compound; symmetry; case; functional; result
tetragonal Rh2PtSc; No. 123; at 10 gigapascals; r2SCAN; lowest zone-center optical phonon frequency (negative if imaginary) 160.9 cm⁻¹
trigonal Al3As2Sb; No. 156; -; r2SCAN+D3(BJ); average electron effective mass 0.33 mₑ
cubic Ru2NbTi; No. 225; -; PBEsol; "avg. Fermi velocity vF 3.173 10⁵ m/s; Hill shear modulus 73.79 GPa; E_Hill 201.2 GPa; elastic modulus C11 324.7 GPa; elastic modulus C12 205.9 GPa; elastic modulus C44 85.33 GPa"
Cd3Zn2Se2Te3; Imm2; +2% biaxial strain in the (010) plane; PET-OMat-S (machine-learned potential); "strain energy per atom 5.495 meV per atom; mean in-plane stress σ∥ (positive = tensile) 1.416 GPa"